Calculated properties

r²SCAN+SOC gives BaNb2O4 [No. 57] (remark: The undoped crystal's own electrons and holes change the coefficient by 10 μV/K or more up to 10¹⁸ per cm³ at 900 K, and the second set's often at heavier doping and lower temperature too. Those values hang on the gap, and on giving electrons and holes the same relaxation time. r2SCAN usually makes a gap too narrow. HSE06 gives these bands a gap of 1.46 eV) a undoped conductivity over relaxation time (a, 600 K) of 0.00087 ×10¹⁸ per Ω m s, a undoped conductivity over relaxation time (a, 900 K) of 0.033 ×10¹⁸ per Ω m s, a undoped conductivity over relaxation time (b, 600 K) of 0.00065 ×10¹⁸ per Ω m s, a undoped conductivity over relaxation time (b, 900 K) of 0.022 ×10¹⁸ per Ω m s, a undoped conductivity over relaxation time (c, 600 K) of 0.00078 ×10¹⁸ per Ω m s and a undoped conductivity over relaxation time (c, 900 K) of 0.029 ×10¹⁸ per Ω m s. r²SCAN+SOC gives Tm2CdGe2 [P4/mbm] (remark: The undoped crystal's own electrons and holes change the coefficient by 10 μV/K or more up to 10²¹ per cm³ at 300 K, up to 10²¹ at 600 K and up to 10²¹ at 900 K, and the second set's often at heavier doping and lower temperature too. Those values, of which some even have their sign reversed, hang on the overlap, and on giving electrons and holes the same relaxation time. r2SCAN can close a real gap. In the DFT code and without spin-orbit coupling, HSE06 gives these bands no gap) a undoped conductivity over relaxation time (300 K) of 200 ×10¹⁸ per Ω m s, a undoped conductivity over relaxation time (600 K) of 200 ×10¹⁸ per Ω m s and a undoped conductivity over relaxation time (900 K) of 200 ×10¹⁸ per Ω m s. HSE06+SOC predicts that open-framework Si (Si24) [Cmcm] has a undoped conductivity over relaxation time (a, 600 K) of 0.00091 ×10¹⁸ per Ω m s, a undoped conductivity over relaxation time (a, 900 K) of 0.044 ×10¹⁸ per Ω m s, a undoped conductivity over relaxation time (b, 600 K) of 0.00020 ×10¹⁸ per Ω m s, a undoped conductivity over relaxation time (b, 900 K) of 0.0095 ×10¹⁸ per Ω m s, a undoped conductivity over relaxation time (c, 600 K) of 6.1e-05 ×10¹⁸ per Ω m s and a undoped conductivity over relaxation time (c, 900 K) of 0.0033 ×10¹⁸ per Ω m s. r²SCAN+SOC predicts that ordered BeSnAs0.5P1.5 [No. 5] (remark: The undoped crystal's own electrons and holes change the coefficient by 10 μV/K or more up to 10¹⁸ per cm³ at 900 K, and the second set's often at heavier doping and lower temperature too. Those values hang on the gap, and on giving electrons and holes the same relaxation time. r2SCAN usually makes a gap too narrow. HSE06 gives these bands a gap of 1.44 eV) has a undoped conductivity over relaxation time (best conducting, 600 K) of 0.00029 ×10¹⁸ per Ω m s, a undoped conductivity over relaxation time (best conducting, 900 K) of 0.017 ×10¹⁸ per Ω m s, a undoped conductivity over relaxation time (second, 600 K) of 0.00026 ×10¹⁸ per Ω m s, a undoped conductivity over relaxation time (second, 900 K) of 0.015 ×10¹⁸ per Ω m s, a undoped conductivity over relaxation time (third, 600 K) of 9.9e-05 ×10¹⁸ per Ω m s and a undoped conductivity over relaxation time (third, 900 K) of 0.0063 ×10¹⁸ per Ω m s.